We ran r2SCAN+rVV10 on an O vacancy near the interface of SiO2 on the polar faces of 4H-SiC (model 4) (5.1 Å into the amorphous SiO2 from interface 1, the Si face, (0001), of 4H-SiC against SiO2, total charge 0, reaction: Si-Si + a free H atom → Si• + H-Si, or a bridge of H) (remark: one path at one site in one model; may include a change elsewhere in the stack; the start is hardly a minimum; not checked against measurements) and found that its E_initial (ref. neutral site + isolated H atom) is -0.13 eV.
When V_O near the interfaces of SiO2 on polar-terminated GaN (3.0 Å into the amorphous SiO2 from interface 1, the Ga face, (0001), of GaN against SiO2, total charge 0, reaction: among the atoms of Si-Si + a free H atom, a step that breaks Ga-O and forms Si-H) is calculated with LC-ωPBE (remark: one path at one site in one model; the start was held apart, and is no minimum; not checked against measurements), the E_initial (ref. neutral site + isolated H atom) is -0.94 eV.